Simulation summary

- SnAs (tin arsenide), slab model of the (110) surface, roughly 12 Å in thickness, outermost Sn sites occupied by Ge: PBEsol vacuum work function 4.81 eV
- tetragonal Ni$_{2}$AuCuN (No. 123): PBEsol density of states within about 0.4 eV of the Fermi energy 0.583 states/eV per atom
- tetragonal HfFeNiSi$_{2}$ (No. 119), (1 0 0) surface, film thickness 5.5 Å: r2SCAN density of states within about 0.2 eV of the Fermi energy 0.606 states/eV per atom, DOS spin polarization near E$_{F}$ 11.72 %, largest atomic spin magnetic moment 2.645 Bohr magnetons
- tetragonal Ba$_{2}$Mg$_{4}$GaSn$_{3}$ (No. 115), neutral native Ba interstitial (Ba$_{\mathrm{i}}$), 30-atom simulation cell: r2SCAN density of states within about 0.4 eV of the Fermi energy 0.231 states/eV per atom